Computed values

Calculations on rhombohedral Y$_{4}$ScAl$_{2}$ [R-3m, No. 166] with r²SCAN yield a wavelength (dip in reflectance) of 400 nm and a reflectance (dip in reflectance) of 40 %.
Calculations on rhombohedral CaHfZn$_{17}$ [R3m, No. 160] with r²SCAN yield a wavelength (dip in reflectance) of 600 nm and a reflectance (dip in reflectance) of 60 %.
Calculations on tetragonal SrCrC [P4/nmm, No. 129] with r2SCAN+rVV10 yield a wavelength (dip in reflectance) of 430 nm and a reflectance (dip in reflectance) of 23 %.
Calculations on tetragonal Nb$_{2}$Ru$_{5}$SiB$_{2}$ [P4/mbm, No. 127] with r²SCAN yield a wavelength (dip in reflectance) of 420 nm and a reflectance (dip in reflectance) of 51 %.
Calculations on tetragonal Hf$_{8}$Pd$_{3}$Zn [P4/mmm, No. 123] with r²SCAN yield a wavelength (dip in reflectance) of 520 nm and a reflectance (dip in reflectance) of 51 %.
With r²SCAN, we obtain for orthorhombic Mg$_{3}$Zn$_{2}$Ga [Cmmm, No. 65] a wavelength (dip in reflectance) of 490 nm and a reflectance (dip in reflectance) of 71 %.
With r²SCAN, we obtain for Ti5NiPd4 [P4/mmm] a wavelength (dip in reflectance) of 430 nm and a reflectance (dip in reflectance) of 45 %.
Calculations on rhombohedral Sc$_{8}$C$_{3}$N [R-3m, No. 166] with r²SCAN yield a wavelength (dip in reflectance) of 400 nm and a reflectance (dip in reflectance) of 26 %.
With r²SCAN, we obtain for rhombohedral Pt$_{2}$Cu$_{2}$Ge [R-3m, No. 166] a wavelength (dip in reflectance) of 420 nm and a reflectance (dip in reflectance) of 36 %.
Calculations on tetragonal ScNiIn$_{5}$ [P4/mmm, No. 123] with r²SCAN yield a wavelength (dip in reflectance) of 430 nm and a reflectance (dip in reflectance) of 59 %.
With r²SCAN, we obtain for tetragonal Cu₂TmGe₂ [I4/mmm] a wavelength (dip in reflectance) of 510 nm and a reflectance (dip in reflectance) of 44 %.
With r²SCAN, we obtain for rhombohedral Ni$_{4}$Zn$_{3}$In [R-3m, No. 166] a wavelength (dip in reflectance) of 410 nm and a reflectance (dip in reflectance) of 24 %.
With r2SCAN+rVV10, we obtain for Y8SiP3Te4 [R-3m] a wavelength (dip in reflectance) of 530 nm and a reflectance (dip in reflectance) of 28 %.
Calculations on tetragonal CrZnAl$_{2}$ [I-4m2, No. 119] with r²SCAN yield a wavelength (dip in reflectance) of 690 nm and a reflectance (dip in reflectance) of 44 %.
Calculations on tetragonal Sr$_{2}$MgGa$_{4}$Al$_{3}$ [P-4m2, No. 115] with r²SCAN yield a wavelength (dip in reflectance) of 690 nm and a reflectance (dip in reflectance) of 51 %.
With r2SCAN+rVV10, we obtain for LaGaP [C2/m] a wavelength (dip in reflectance) of 610 nm and a reflectance (dip in reflectance) of 26 %.
Calculations on tetragonal Y$_{4}$AgZn$_{3}$ [P4/mmm, No. 123] with r²SCAN yield a wavelength (dip in reflectance) of 390 nm and a reflectance (dip in reflectance) of 44 %.
Calculations on monoclinic Y$_{4}$PTeSe$_{2}$ [P2/m, No. 10] with r2SCAN+rVV10 yield a wavelength (dip in reflectance) of 530 nm and a reflectance (dip in reflectance) of 16 %.
Calculations on trigonal Ta$_{3}$NbGa$_{2}$B$_{2}$ [P3m1, No. 156] with r²SCAN yield a wavelength (dip in reflectance) of 460 nm and a reflectance (dip in reflectance) of 43 %.
Calculations on hexagonal Pd$_{2}$ZrIn [P6$_{3}$/mmc, No. 194] with r²SCAN yield a wavelength (dip in reflectance) of 750 nm and a reflectance (dip in reflectance) of 28 %.
With r²SCAN, we obtain for tetragonal Ba$_{2}$Zn$_{3}$Ga$_{4}$Ge [P-4m2, No. 115] a wavelength (dip in reflectance) of 540 nm and a reflectance (dip in reflectance) of 54 %.
With r²SCAN, we obtain for YCoAl3 [Pnma] a wavelength (dip in reflectance) of 630 nm and a reflectance (dip in reflectance) of 41 %.
Calculations on orthorhombic LaCu$_{3}$Si [Cmcm, No. 63] with r²SCAN yield a wavelength (dip in reflectance) of 470 nm and a reflectance (dip in reflectance) of 41 %.
Calculations on tetragonal Mg$_{2}$AgBi [P4/mmm, No. 123] with r²SCAN yield a wavelength (dip in reflectance) of 540 nm and a reflectance (dip in reflectance) of 72 %.